Computed values

DFT-PBEsol gives Pt solute substituting for Ir at the edge dislocation with Burgers vector 1/2⟨110⟩ in Ir (iridium) (Fm-3m) (Burgers vector 1/2⟨110⟩, line along ⟨112⟩, glide plane (111), one defect per 9.4 Å of line) a bulk value of the shortest Pt bond length of 2.73 Å and a Lowdin charge of Pt, bulk of 0.30 e.
DFT-PBEsol predicts that Pt_W at the 1/2⟨111⟩ screw dislocation in W (wolfram) (Im-3m) (Burgers vector 1/2⟨111⟩, line along ⟨111⟩, one defect per 8.2 Å of line) has a bulk value of the shortest Pt bond length of 2.76 Å and a Lowdin charge of Pt, bulk of 0.41 e.